DFT results

With r²SCAN, we obtain for B6 Ti2 V1 (P6/mmm, no. 191) a resistivity from phonons at 300 K (in the basal plane) of 7.160 μΩ cm, a resistivity from phonons at 300 K (along c) of 7.018 μΩ cm, an electron-phonon coupling constant λ of 0.244 and an electrons' mean free path at 300 K of 14.97 nm.

With r²SCAN, we obtain for O4 Sc2 Zn1 (R3m, no. 160) a theoretical smallest direct gap of 3.541 eV.

With SevenNet-l3i5+D3(BJ) (machine-learned potential), we obtain for S1 Sn1 Te1 (I212121, no. 24) (-1% uniaxial strain along [100]) (remark: doubtful: it relaxed to a cell whose proportions differ from the given one's by over 8%) a lowest optical phonon at the zone centre (negative if imaginary) of 18.34 cm⁻¹.

With mBJ, we obtain for RaAuTeF (P4/nmm) an electron effective mass of 0.37 electron masses.

With MS-B86bl, we obtain for Hg3 Se1 Te2 (Imm2, no. 44) (on the lattice of Cd3SeTe2) a theoretical band gap of 0.00 eV.

With rev-vdW-DF2, we obtain for Mo1 Rh2 (Immm, no. 71) a density of states within about 0.2 eV of the Fermi level of 1.104 states/eV per atom and a mean Fermi velocity of 3.808 10⁵ m/s.

With HSE06+D3(BJ), we obtain for Pt2 S1 Se4 Ta1 Te1 (Cm, no. 8) a density of states within about 0.4 eV of the Fermi level of 0.206 states/eV per atom and an energy of mixing from TaPt2Se5Te and TaPt2S5Te in the Cm structure of 5.042 meV/atom.

With PET-OMAD-S (machine-learned potential), we obtain for Mg1 S4 Sn1 Tl2 (I-42m, no. 121) a shear modulus (Hill average) of 13.89 GPa, a Young's modulus (Hill average) of 36.30 GPa, an elastic constant C11 of 51.16 GPa, an elastic constant C12 of 14.61 GPa, an elastic constant C13 of 17.05 GPa and an elastic constant C33 of 90.96 GPa.

With PET-OMAD-S (machine-learned potential), we obtain for Al4AsS3 (I4/mmm) a shear modulus (Hill average) of 37.05 GPa, a Young's modulus (Hill average) of 96.38 GPa, an elastic constant C11 of 146.0 GPa, an elastic constant C12 of 48.31 GPa, an elastic constant C13 of 47.98 GPa and an elastic constant C33 of 144.6 GPa.

With r²SCAN+SOC, we obtain for Cu1 Ge2 La2 Pd1 (P-6m2, no. 187) a volume of 22.7 Å³ per atom.

With TPSS, we obtain for Cd1 Ga1 (P-6m2, no. 187) (remark: doubtful) a mean Fermi velocity of 11.75 10⁵ m/s.

With SevenNet-0 (machine-learned potential), we obtain for Ge1 Mg1 O6 Sc2 (R3, no. 146) a lowest optical phonon at the zone centre (negative if imaginary) of 188.1 cm⁻¹.

With r²SCAN, we obtain for Rh2 Sc1 Si2 (I4/mmm, no. 139) a formation energy of -1.10 eV per atom.

With r²SCAN, we obtain for Mg4 S2 Te3 Zn1 (Imm2, no. 44) a volume of 28.0 Å³ per atom.

Calculations on CuHg2InS4 (Cm) with r²SCAN yield a bulk modulus of 61 GPa.

Calculations on Cu2 Se1 Sn1 Te2 (Cmc21, no. 36) with BEEF-vdW yield a density of states within about 0.4 eV of the Fermi level of 0.308 states/eV per atom.